First-principles data

We ran MS-B86bl on a Pb_In center in Mg2RuIn (space group P6_3/mmc) (1 of 8 replaced) (remark: doubtful: it includes the strain energy of another functional's geometry) and found that its substitution energy is 0.34 eV.

When a Mg_Sc center in NaScP2S6 (space group Fdd2) (1 of 4 replaced) is calculated with r2SCAN, the substitution energy is 3.39 eV.

We ran r2SCAN on a La_Ti center (15-fold site) in Ti5Sn3 (space group P6_3/mcm) (1 of 20 replaced) and found that its substitution energy is 0.48 eV.

When a Pb_Sb center (site 3 of 3) in Sb2Se (space group P-3m1) (1 of 24 replaced) is calculated with r²SCAN+rVV10 (remark: doubtful: it includes the strain energy of another functional's geometry), the substitution energy is 0.33 eV.

We ran MS0 on a Nb_Sc center in thortveitite (scandium pyrosilicate) (space group C2/m) (1 of 6 replaced) (remark: doubtful: it includes the strain energy of another functional's geometry) and found that its substitution energy is 4.77 eV.

When a Hf_Bi center in LiSn2BiSe4 (space group P2/m) (1 of 4 replaced) is calculated with HSE06, the substitution energy is -2.48 eV.

When a Zn_Au center (site 6 of 7) in Au13Cu2 (space group P-1) (1 of 26 replaced) is calculated with r²SCAN+SOC (remark: doubtful: it includes the strain energy of another functional's geometry), the substitution energy is -0.57 eV.

When a Cd_Cu center in La2Cu2O5 (space group Pbam) (1 of 8 replaced) is calculated with HSE06 (remark: doubtful: it includes the strain energy of another functional's geometry), the substitution energy is -0.06 eV.

When a Ni_Cu center in CaCu3Ir4O12 (space group Im-3) (1 of 6 replaced) is calculated with PBEsol, the substitution energy is -0.46 eV.

When a Rh_Zn center in InGaZnO4 (indium gallium zinc oxide) (space group R3m) (1 of 7 replaced) is calculated with HSE06 (remark: doubtful: it includes the strain energy of another functional's geometry), the substitution energy is 3.66 eV.

When an Ag_Zn center (site 4 of 6) in MgZn3S2Se2 (space group P3m1) (1 of 18 replaced) is calculated with MACE-MPA-0 (machine-learned potential), the substitution energy is 1.82 eV.

When an Al_Pd center (site 2 of 2) in D022 NbPd3 (space group I4/mmm) (1 of 27 replaced) is calculated with PET-MAD-S 1.6 (machine-learned potential), the substitution energy is 0.00 eV.